When the Cr_{Rh}–Vac_{Rh} complex in fcc Rh (most stable configuration on the diffusion path) is calculated with RPBE, the local moment on the solute is 2.0 μB and the change in the total moment from the defect is 0.8 μB. When a Ga atom (bonded to 4 O at 1.83 to 1.86 Å) in amorphous multicomponent oxide with In, Ga and Zn cations in a mole ratio of 2:1:1 (quenched, defect-free, sample ID 5) is calculated with r2SCAN with semicore states (remark: such values missed their lab check; a learned potential made the glass), the quadrupole coupling C_Q of ⁷¹Ga is 8.9 MHz. We ran transition-state theory on r2SCAN+rVV10 on the reaction O-[C3H7Cl2Si]* + HfCp(NMe2)3 → O-Hf(C5H5)(NMe2)2* + [C3H7Cl2Si]NMe2* (HfCp(NMe2)3 = (cyclopentadienyl)tris(dimethylamido)hafnium) at a full inhibitor layer of trichloro(propyl)silane (bound by Si(nPr)Cl3 + H* → SiC3H7Cl2* + HCl; 2.5 per nm²), less one molecule per cell, on amorphous HfO2 with 6.7 OH per nm² (1.19 nm² cell, gas at 10 Pa) (remark: not checked against measurements; one patch of a glass that a learned potential made; with estimated vibrations) and found that its log10 of the prefactor of the reaction from the adsorbed state in s⁻¹ (250 °C) is 8.1 and its log10 of the rate constant of the reaction from the adsorbed state in s⁻¹ (250 °C) is -11.3. We ran scalar-relativistic CCSD(T) on the isolated neutral He–S diatomic system (lowest electronic state found, head-on collision, vs. center-of-mass energy) (remark: not checked against measurements) and found that its distance of closest approach (at 1000 eV) is 0.1762 Å and its distance of closest approach (at 3000 eV) is 0.0893 Å. We ran r2SCAN-D4/SMD//B3LYP-D4 on the aqueous reaction Si(CH3)3(OSiF3) + H3PO4 → Si(OH)(CH3)3 + SiF3(OP(O)(OH)2) (undissociated molecules at 1 mol/L in pure water, no explicit solvent) (remark: checked against only a few measurements) and found that its Gibbs energy of reaction at 25 °C is 36.0 kJ/mol. When gaseous Pd(hfac)2 (name: bis(hexafluoroacetylacetonato)palladium) is calculated with binary-encounter-Bethe (BEB) theory on Hartree-Fock orbitals with an ωB97M-V threshold (remark: not checked against measurements; Hartree-Fock's electronic state may differ from DFT's), the total electron-impact ionization cross section at 10 eV is 0.0233 Å², the total electron-impact ionization cross section at 12 eV is 0.332 Å², the total electron-impact ionization cross section at 15 eV is 1.16 Å², the total electron-impact ionization cross section at 20 eV is 4.07 Å², the total electron-impact ionization cross section at 30 eV is 13.5 Å² and the total electron-impact ionization cross section at 50 eV is 25.3 Å². When the reaction [C4H7O]* + Hf(MeCp)2Me(OMe) → Me* + [C4H7O]Hf(MeCp)2(OMe)* (Hf(MeCp)2Me(OMe) = methoxo(methyl)bis(methylcyclopentadienyl)hafnium) at a full inhibitor layer of butanal (bound by butanal → C4H7O* + ½ H2; 3.8 per nm²) on clean Ru(0001) (at a gas pressure of 10 Pa, in a 1.57 nm² simulation cell) is calculated with transition-state theory on rev-vdW-DF2//r2SCAN+rVV10 (remark: not checked against measurements; an unconfirmed saddle; with estimated vibrations), the Arrhenius activation energy of the reaction from the adsorbed state (250 °C) is 1.39 eV, the log10 of the rate constant of the reaction from the adsorbed state in s⁻¹ (250 °C) is -2.9 and the log10 of the forward rate per site in s⁻¹, ignoring the reverse reaction (250 °C) is -11.9. When the reaction [C2H2N3]* + Ru(tmm)(CO)3 → [C2H2N3]Ru(tmm)(CO)2* + CO (Ru(tmm)(CO)3 = tricarbonyl(trimethylenemethane)ruthenium) at a full inhibitor layer of 1,2,4-triazole (bound by triazole + NH2* → C2H2N3* + NH3; 3.4 per nm²) on amorphous Si3N4 with 4.3 NH2 and 4.3 NH per nm² (1.16 nm² cell, gas at 10 Pa) is calculated with transition-state theory on r2SCAN+rVV10 (remark: not checked against measurements; from a constrained structure, not a true saddle; its edge-sharing tetrahedra may be unusually reactive; one patch of a glass that a learned potential made; the slab has a lower form; with estimated vibrations), the log10 of the net rate per site in s⁻¹, ignoring competing reactions (150 °C) is -17.4. When the reaction SiH3CH3* → SiH2CH3* + H* on Cu(111) is calculated with harmonic transition-state theory on optB88-vdW//rev-vdW-DF2 (remark: the same calculation in rev-vdW-DF2 missed its lab check on barriers), the log10 of the forward rate constant in s⁻¹ (200 °C) is 12.4, the log10 of the forward rate constant in s⁻¹ (300 °C) is 12.5, the log10 of the forward rate constant in s⁻¹ (400 °C) is 12.5, the log10 of the backward rate constant in s⁻¹ (300 °C, per site at unit coverages) is 9.6 and the log10 of the reaction probability per collision from the gas (300 °C) is -0.8. When a Zn atom (bonded to 4 O; 2.81 Å from the defect) at interstitial H (charge -1; as a hydroxyl; nearest metals Zn at 2.4 Å, Zn at 2.6 Å, In at 2.7 Å, In at 2.7 Å and Zn at 2.8 Å) in amorphous multicomponent oxide with In, Ga and Zn cations in a mole ratio of 2:1:3 is calculated with LAK on r2SCAN geometries (remark: such values missed their lab check; a learned potential made the glass; it may ionize in a larger cell; metals trap two of the electrons, and in HSE06 such forms are almost never as stable as charge +1; includes a lasting rearrangement of the glass; the sign means little, as η is near 1), the quadrupole coupling C_Q of ⁶⁷Zn is -17.5 MHz. We ran r²SCAN on the Σ77 (645)[11-2] symmetric tilt grain boundary in CsCl-type IrAl and found that its radius of the largest interstitial hole, to the nearest nucleus is 2.25 Å. When [Co(C₂H₃O₂)(H₂O)₅]²⁺ in aqueous solution (octahedral, singlet, ligand bound by 1 carboxyl O; ligand, in any protonation state: acetate) is calculated with ωB97M-V/SMD//B3LYP-D4 with 12 explicit outer waters, the total intrinsic atomic orbital charge on the outer waters is 0.71 e. We ran LAK on r2SCAN geometries on an O atom (bonded to 3 In and 1 Ga at 1.87 to 2.25 Å) in amorphous InGaZnO4 of low density (4.75 g/cm³) (defect-free, quenched sample 4) (remark: such values missed their lab check; a learned potential made the glass) and found that its quadrupole coupling C_Q of ¹⁷O is 2.19 MHz. When the SiH₃N(CH₃)₂ adsorbate on the NiSi(111) slab with mixed Ni–Si termination and a pre-existing adlayer of 1.7 CH₂CHCH₂ units per nm² (A = 1.16 nm²) is calculated with RPBE//rev-vdW-DF2 (remark: the same calculation in rev-vdW-DF2 missed its lab check on clean surfaces; an adsorbed state may be short-lived; it may split as it lands; it binds differently on the clean surface), the change in adsorption energy from the clean surface (positive if weaker) is 0.44 eV. When the reaction La* + NH3(g) → La(NH3)* at a top La atom (originally bonded to 9 F) on (0001)-oriented LaF₃ surface (cell area 1.33 nm²) is calculated with RPBE//r2SCAN+rVV10 (remark: not checked against measurements), the reaction energy of the ligand's uptake is -0.44 eV. When the gas-phase dissociative ionization e⁻ + TaCl4(acac) → TaCl4⁺ + acac + 2 e⁻ (acac: acetylacetonato) is calculated with PBE0-D3(BJ)//ωB97X-D3(BJ) (remark: not checked against measurements), the thermochemical threshold energy at 0 K is 11.40 eV. When the gas-phase ion-pair formation e⁻ + ScCp → Sc⁺ + Cp⁻ + e⁻ is calculated with r2SCAN-D4//ωB97X-D3(BJ) (remark: not checked against measurements; an electronic state is unsure), the thermochemical threshold energy at 0 K is 8.38 eV. When Hf(NMe2)4 adsorbed on Si0.5Ge0.5(100)-(2×1), with one Cl on each dimer atom (coverage 0.82 per nm², reacted: HfC8H24N4Cl (with Cl from the surface, on Si)) is calculated with r2SCAN+rVV10 (remark: not checked against measurements; one random arrangement of the alloy; other products may be lower), the reactive adsorption energy from the gas (negative if exothermic) is -1.11 eV. When wurtzite-structure AlN with 16.7% of its cation sites occupied by B (zero stress, one Al₄₀B₈N₄₈ special quasirandom structure (SQS), single-domain) is calculated with HSE (remark: not checked against measurements), the elastic constant C11 is 440 GPa, the elastic constant C12 is 149 GPa, the elastic constant C13 is 122 GPa, the elastic constant C33 is 407 GPa and the elastic constant C44 is 134 GPa. When the etch step *InCl2 + Cl2(g) → *InCl2-Cl + Cl (on 1 As and 1 In) (Cl2 splitting its Cl-Cl bond; once the site has reacted with 2 Cl2) on clean In₀.₅Ga₀.₅As(110) surface (cell area 1.46 nm²) is calculated with RPBE//r2SCAN+rVV10 (remark: not checked against measurements; a barrierless path may exist; a lower path may exist; a surface atom is also pulled from its site; the alloy is an ordered stand-in; the saddle may be that of another motion), the activation barrier (from an intermediate) is 0.34 eV, the transition-state energy (relative to the separated reactants) is 0.25 eV and the overall barrier (largest rise from any state to a later one) is 0.34 eV. We ran RPBE//r2SCAN+rVV10 on the reaction NH3 → NH2* + H* (dissociative adsorption) on clean Mo(110) (surface supercell of 1.12 nm²) (remark: r2SCAN+rVV10 missed its lab check on barriers) and found that its activation barrier (from the adsorbed state) is 0.93 eV, its transition-state energy (relative to the separated reactants) is 0.26 eV and its reverse barrier is 1.46 eV. We ran transition-state theory on r2SCAN+rVV10 on an individual iridium atom adsorbed on Si(111) whose outermost atoms are each terminated by one chlorine atom (remark: this method missed its lab check on barriers; it lies within the top layers, so is no ordinary adatom; the saddle lies beneath the surface; may depend on the cell and k-mesh) and found that its rate per path of hopping in the easiest direction (25 °C) is 640000 s⁻¹, its rate per path of hopping in the easiest direction (100 °C) is 1.3e+07 s⁻¹, its rate per path of hopping in the easiest direction (250 °C) is 4.1e+08 s⁻¹ and its rate per path of hopping in the easiest direction (400 °C) is 2.8e+09 s⁻¹. When the gas-phase dissociation GaMe(hfac) → Ga(hfac) + CH3 (hfac: hexafluoroacetylacetonato) is calculated with ωB97M-V//ωB97X-D3(BJ) (remark: not checked against measurements), the bond dissociation energy at 0 K is 1.34 eV. When the reaction Al(CH3CH(CH2)CH3)(N(CH3)2)* → Al(N(CH3)2)* + CH3CH(CH2)CH3* on Al/Sc-terminated Al3Sc(111) is calculated with rev-vdW-DF2 (remark: this method missed its lab check; the barrier may be too low, as DFT didn't follow the whole path), the activation barrier from the adsorbed reactant is 1.40 eV. We ran CCSD(T)//ωB97X-D3(BJ) on the gas-phase dissociation SnH2(py) → SnH(py) + H (py: pyridine) (remark: not checked against measurements) and found that its bond dissociation energy at 0 K is 2.72 eV. When the isolated neutral Mg–Fe diatomic system (lowest-energy electronic solution found) is calculated with scalar-relativistic r2SCAN, the highest occupied orbital energy (0.45 Å apart) is -7.03 eV, the highest occupied orbital energy (0.5 Å apart) is -7.25 eV, the highest occupied orbital energy (0.6 Å apart) is -6.94 eV, the highest occupied orbital energy (0.7 Å apart) is -6.04 eV, the highest occupied orbital energy (0.8 Å apart) is -4.60 eV and the highest occupied orbital energy (0.9 Å apart) is -3.30 eV. When the gas-phase reaction WF6 + NH3 → WF5(NH2) + HF is calculated with r2SCAN-D4//PBE0-D3(BJ) (remark: not checked against measurements; the barrier from the reactants' complex may be much higher), the activation enthalpy at 298 K (one step, from separated reactants) is 84.1 kJ/mol. We ran r²SCAN on Mn substituting for Nb at the unstable stacking fault for 1/2[11̄1] slip on (110) in Nb (Im3̄m) and found that its magnetic moment of Mn (on the site nearest the fault plane) is 3.35 μB and its magnetic moment of Mn (far from the fault) is 3.36 μB. When SiH₄ on low-cristobalite SiO₂(101) with OSiMe3 and OH densities of 2.4 and 2.4 per nm², respectively (associative (non-dissociative) adsorption at 0.61 nm⁻²) is calculated with rev-vdW-DF2//r2SCAN+rVV10 (remark: not checked against measurements; one of several forms of this termination), the adsorption energy (negative if bound) is -0.25 eV. We ran PBE0-D3(BJ)/SMD//B3LYP-D4 on the cleavage of the Si–H bond in Si(SiH₃)F₂-H (Si cluster model) by aqueous HF₂⁻ (3 additional explicit water molecules, 1 M etchant, associative mechanism) (remark: this method missed its lab check) and found that its Gibbs energy of the reactant complex relative to the separated reactants (25 °C) is 21.9 kJ/mol, its Gibbs energy of the first transition state relative to the separated reactants (Si-F forms, 25 °C) is 23.2 kJ/mol, its Gibbs energy of the first intermediate relative to the separated reactants (adduct, 25 °C) is -0.4 kJ/mol, its Gibbs energy of the second transition state relative to the separated reactants (Si-F forms and H transfer, 25 °C) is 33.3 kJ/mol, its Gibbs energy of the second intermediate relative to the separated reactants (adduct, 25 °C) is 31.0 kJ/mol and its Gibbs energy of the third transition state relative to the separated reactants (Si-H breaks and H transfer, 25 °C) is 31.5 kJ/mol. When monolayer MoS2, after adsorbing 11.5 F per nm² (1.40 nm² cell) is calculated with r2SCAN+rVV10 (remark: a rebuilt layer, which a real surface needn't reach; its electronic state is in doubt), the number of broken back bonds in the cell is 28. We ran r²SCAN on an O atom (bonded to 1 In, 1 Ga and 1 Zn at 1.85 to 2.19 Å) in amorphous multicomponent oxide with In, Ga and Zn cations in a mole ratio of 4:2:3 (quenched, defect-free, sample ID 3) (remark: such values missed their lab check; a learned potential made the glass) and found that its quadrupole coupling C_Q of ¹⁷O is 5.64 MHz and its field-gradient asymmetry η is 0.20.